the gas-phase ligand exchange PtF6 + SiH(CH3)3 → PtHF5 + SiF(CH3)3 / ωB97X-D3(BJ) / newly formed Si–F bond distance in product 2: 1.62 Å / MBO(Si–F) for the new bond in the second product: 1.07 / Hirshfeld charge on Si in the second product: 0.45 e
gas-phase ligand exchange between MoHF5 and SiH4 to form MoH2F4 and SiH3F / ωB97X-D3(BJ) / newly formed Si–F bond distance in product 2: 1.61 Å / MBO(Si–F) for the new bond in the second product: 1.06 / Hirshfeld charge on Si in the second product: 0.43 e